PBEsol run on C15 Fe₂Zr, Zr-site Ta (TaZr), 25% Ta-doped finished: DOS within ~0.4 eV of EF = 1.031 states/eV per atom, near-EF spin polarization = -15.87 %, total spin magnetic moment of the cell = 11.71 μ_B, maximum site-projected spin moment = 1.694 μ_B
PBEsol run on Zr₃CN₂ (P-1) finished: DOS within ~0.4 eV of EF = 0.280 states/eV per atom
PBEsol run on PdRu₃ (Pm-3m) finished: DOS within ~0.4 eV of EF = 1.179 states/eV per atom, shear modulus (VRH average) = 179.8 GPa, Hill-averaged Young's modulus = 451.9 GPa, maximum phonon frequency at Γ (simulation cell) = 218.0 cm⁻¹, isotropically averaged Drude plasma energy = 8.450 eV, ρ0λ averaged over transport directions = 4.139 10⁻¹⁶ Ω m²
PBEsol run on cobalt monophosphide (CoP) (Pnma) finished: DOS within ~0.4 eV of EF = 0.485 states/eV per atom
AM05 run on TiVO4 (Pmn21) finished: DOS within ~0.4 eV of EF = 0.353 states/eV per atom, near-EF spin polarization = 86.00 %, maximum site-projected spin moment = 0.994 μ_B
PBEsol run on Sn₂Au₇Rb₃Cs (R3m) finished: DOS within ~0.4 eV of EF = 0.257 states/eV per atom, ΔH_mix relative to Cs₄Au₇Sn₂ (R-3m) and Rb₄Au₇Sn₂ (R-3m) = 1.366 meV atom⁻¹
RPBE run on hcp iridium, neutral B interstitial (Bᵢ), supercell size: 36 atoms finished: DOS within ~0.4 eV of EF = 1.137 states/eV per atom
PBE+D4+SOC run on In2GaAlSe6 (R3) (remark: doubtful) finished: DOS within ~0.4 eV of EF = 0.023 states/eV per atom
LDA run on Ag₁₇CdNa₉ (P-62m) finished: DOS within ~0.4 eV of EF = 0.266 states/eV per atom
PBEsol run on NiCoB (Ima2), Ni-site Fe (FeNi), 1 out of 8 finished: DOS within ~0.4 eV of EF = 0.993 states/eV per atom, near-EF spin polarization = -30.20 %, total spin magnetic moment of the cell = 7.391 μ_B, maximum site-projected spin moment = 1.930 μ_B
PBE run on NbSb₂O₃ (P4/mmm) finished: DOS within ~0.4 eV of EF = 0.394 states/eV per atom
PBEsol run on In₂Ca (Cmcm), In-site Pb (PbIn), 6.25% Pb doping, +1% biaxial strain in the (10-10) plane finished: DOS within ~0.4 eV of EF = 0.232 states/eV per atom
LDA run on CuAu-type BiNa, Na-site Ti (TiNa), 1 out of 16 finished: DOS within ~0.4 eV of EF = 0.414 states/eV per atom, near-EF spin polarization = 13.98 %, total spin magnetic moment of the cell = 0.726 μ_B, maximum site-projected spin moment = 0.810 μ_B
PBE+D3(BJ) run on In₂SbBi (P4mm), neutral F interstitial (Fᵢ), supercell size: 32 atoms finished: DOS within ~0.4 eV of EF = 0.306 states/eV per atom
PBEsol run on Ga₂NP (P3m1), Ga-site Si (SiGa) (next to 1 N), 25% Si-doped (remark: doubtful) finished: DOS within ~0.4 eV of EF = 0.191 states/eV per atom
r2SCAN+D3(BJ) run on MoTiTe₄ (Pmn2₁) finished: DOS within ~0.4 eV of EF = 0.627 states/eV per atom